* Ba2Bi5As (#8): GAM (remark: doubtful: it includes the strain energy of another functional's geometry) mixing energy relative to BaAs3 and BaBi3 in the C2/m structure 38.81 meV per atom